[revPBE+D3(BJ)] Ga2AlBAs4 [Pm, #6], -0.75% uniaxial deformation along [100]: mean electron effective mass = 0.20 m_e
[LDA] MgIr2Al [Fm-3m, #225]: density of states within about 0.2 eV of the Fermi level = 0.282 states/eV per atom, mean Fermi velocity = 9.346 10⁵ m/s
[PBEsol] Cu3Ag3Sn2 [Pmm2, #25]: volume = 16.1 Å³/atom
[MACE-MPA-0 (machine-learned potential)] ZnCd2S2Se [P3m1, #156]: elastic constant C44 = 14.38 GPa, Poisson's ratio (Hill average) = 0.350, longitudinal speed of sound in a polycrystal = 3.976 km/s, transverse speed of sound in a polycrystal = 1.908 km/s, elastic Debye temperature = 217.1 K
[SevenNet-0 (machine-learned potential)] NiCoAl2 [P4/mmm, #123], in the RuCoAl2 lattice (remark: without LO-TO splitting): highest zone-center phonon frequency = 276 cm-1
[AM05] Nb2CSb MAX phase: volume = 15.6 Å³/atom
[PBEsol] ordered NiGe0.5Si0.5 [Pmn21, #31], -0.75% uniaxial deformation along [001]: lattice constant a = 3.409 Å, lattice constant b = 5.235 Å, lattice constant c = 5.572 Å, density = 7.284 g/cm³, mean distance to the nearest neighbour = 2.294 Å, shortest distance from Ni to its first shell of neighbours = 2.255 Å
[PBEsol] HfSn2SiO8 [Cmm2, #35]: bulk modulus = 221 GPa